AlN, chromium on the aluminum site (Cr_{Al}), charge +1, spin 1, about C3v symmetry, nucleus: N with 1 Cr at 1.86 Å and 3 Al at 1.93 to 1.94 Å, 1.86 Å from the atom with the most spin, mean of 3 alike
functional: PBEsol on HSE06 geometries
isotropic ¹⁴N hyperfine coupling a: -3.08 MHz
axial ¹⁴N hyperfine coupling b (A∥ = a + 2b): -0.89 MHz
quadrupole coupling eQVzz/h of ¹⁴N: 0.60 MHz
net spin on the atom (in its Voronoi cell): 0.011 electrons